{"compound": "LiAl3", "system": "(100) film, about 10 Å thick", "method": "LDA", "near-Fermi-level density of states (DOS, window half-width ≈ 0.2 eV) [states/eV per atom]": 0.391}